crystal	space group	case	method	remark	result
monoclinic HfO2	P2_1/c, monoclinic	H in an interstitial position adjacent to a Hf vacancy, net magnetization 0 μB (q = +1), 1 μB (q = 0), metastable geometry for q = 0	DD-r²SCAN	a lower electronic state was found; the host also self-traps holes; such values missed their lab check	E_abs for hole photoemission to the valence band from q = +1 (vertical) 6.17 eV
beta-Si3N4	P6_3/m, hexagonal	substitutional Ti impurity at the Si site adjacent to a substitutional C impurity at the Si site, net magnetization 1 μB (q = -1), 0 μB (q = -2), metastable geometry for q = -2	HSE	it has rearranged away from the named sites; a lower electronic state was found; such energies were too low in their lab check	vertical optical ionization energy, electron to the conduction band, initial charge state -2 3.21 eV; vertical emission energy for radiative hole capture at charge state -2 2.56 eV
alpha-Al2O3	R-3c, rhombohedral	substitutional As impurity at the Al site, total spin moment of 0 μB in the 0 charge state and 1 μB in the -1 charge state	HSE	such energies were too low in their lab check	vertical optical ionization energy, electron to the conduction band, initial charge state -1 4.13 eV; vertical emission energy for radiative hole capture at charge state -1 3.99 eV
wurtzite GaN	-	Ga vacancy adjacent to a substitutional P impurity at the N site, total spin moment of 0 μB in the -1 charge state and 1 μB in the -2 charge state	HISS	the same atoms are lower as another defect; a lower electronic state was found; such values missed their lab check	vertical optical ionization energy, electron to the conduction band, initial charge state -2 2.44 eV; vertical emission energy for radiative hole capture at charge state -2 1.61 eV